First-principles data

Q: What does r²SCAN+rVV10 give for an I dopant on a Se site (I_Se) (site 1 of 3) in Rb2SSb2Se3 (space group P1) (on 1 of 12 sublattice sites)?
A: The net spin moment of the cell is 1 μB and the largest spin moment on one atom is 0.297 μB.

Q: What does HISS give for GeSnTe2 (space group Cm)?
A: The calculated band gap is 0.38 eV.